Calculated properties

## tetragonal Cu1 Ge1 Rh2 (space group P4/mmm)
r2SCAN+rVV10 results
formation energy: -0.32 eV per atom

## rhombohedral Cd5 Pb1 S6 (space group R3)
AM05 results
formation energy: -0.51 eV per atom

## monoclinic B4 Ga1 In1 N6 (space group Cm)
PET-OMat-S (machine-learned potential) results
formation energy: -0.59 eV per atom

## trigonal Hg1 Mg1 Se2 (space group P3m1)
MS-PBEl results
formation energy: -0.74 eV per atom

## rhombohedral Al2 B1 Ga2 P5 (space group R3m)
DFT-r2SCAN results
formation energy: -0.44 eV per atom

## orthorhombic B2 O4 Zn1 (space group Cccm)
DFT-HSE06 results
formation energy: -2.02 eV per atom

## trigonal Ga2 O1 Ti6 (space group P3̄m1)
MACE-MPA-0 (machine-learned potential) results
formation energy: -0.93 eV per atom

## monoclinic Ag2 C3 Cu1 N3 S1 Se2 (space group Cm)
r2SCAN+D4 results
remark: doubtful: it includes the strain energy of another functional's geometry
formation energy: 0.26 eV per atom

## orthorhombic Br2 Cl2 F4 K1 Rb3 (space group Amm2)
SG4 results
remark: doubtful: it includes the strain energy of another functional's geometry
formation energy: -1.80 eV per atom

## triclinic O1 S7 Si4 (space group P1)
MACE-MPA-0 (machine-learned potential) results
formation energy: -0.83 eV per atom

## orthorhombic Ca8 S1 Se1 Te6 (space group Pmm2)
PET-MAD-S 1.6 (machine-learned potential) results
formation energy: -1.90 eV per atom

## tetragonal Ir1 Ta1 Ti2 (space group P4₂/mmc)
r2SCAN+rVV10+SOC results
formation energy: -0.61 eV per atom

## cubic Cu1 Ir2 Pt1 (space group Fm3̄m)
DFT (LDA) results
formation energy: 0.36 eV per atom

## cubic Ca1 Sn3 Te4 (space group Pm3̄m)
DFT-r2SCAN results
formation energy: -0.67 eV per atom

## monoclinic Al3 O6 P2 Sc3 (space group C2/m)
WC results
remark: doubtful: it includes the strain energy of another functional's geometry
formation energy: -2.40 eV per atom

## SrSc2S2Se2 (space group Cccm)
vdW-DF3-opt1 results
formation energy: -1.84 eV per atom